Calculated properties

crystal  space group  functional  remark  site-resolved spin magnetic moment of Tb [μ_B]  observed
hcp Tb  P6_3/mmc  HSE06+D3  4f moments left out  0.38  ordered moment 9.5 μB (hcp, for Tb, neutron diffraction)